LDA run on Zn3TeSe2 (space group I212121) (remark: doubtful) finished: orientationally averaged effective hole mass (harmonic average) = 0.328 m_0
BEEF-vdW run on Zn3STe2 (space group Imm2) (remark: doubtful) finished: orientationally averaged effective hole mass (harmonic average) = 0.226 m_0
r2SCAN+D4 run on Li2Ba2SbBi (space group P-6m2) finished: orientationally averaged effective hole mass (harmonic average) = 0.251 m_0
r2SCAN+D3(BJ) run on PbCa2Br6 (space group C2/m), 2D sheet, number of layers: 1 (remark: doubtful) finished: orientationally averaged effective hole mass (harmonic average) = 1.743 m_0
vdW-DF-C09 run on ordered Mo0.5W0.5O3 (space group P-1) (remark: doubtful) finished: orientationally averaged effective hole mass (harmonic average) = 1.690 m_0
LDA run on ScSb3Se4Te2 (space group Cm) finished: orientationally averaged effective hole mass (harmonic average) = 0.838 m_0
r²SCAN run on ordered Sn0.4Ge0.6Se0.2Te0.8 (space group R3m) finished: orientationally averaged effective hole mass (harmonic average) = 0.417 m_0
BEEF-vdW run on InGaAl3Sb5 (space group Cm) finished: orientationally averaged effective hole mass (harmonic average) = 0.126 m_0
WC run on MgRbSb (space group P4/nmm) (remark: doubtful) finished: orientationally averaged effective hole mass (harmonic average) = 0.503 m_0
MS0 run on PbSn2TeO4Br2 (space group Amm2) finished: orientationally averaged effective hole mass (harmonic average) = 1.381 m_0
WC run on ordered Sn0.5Ge0.5Te0.125S0.125Se0.75 (space group Pm) (remark: doubtful: the gap is so narrow that the bands may be inverted) finished: orientationally averaged effective hole mass (harmonic average) = 0.174 m_0
vdW-DF3-opt2 run on SrBa2S3 (space group Immm) finished: orientationally averaged effective hole mass (harmonic average) = 0.544 m_0